Computed values

MoSSe, sheet by HSE06@PBE → calculated energy gap 2.0 eV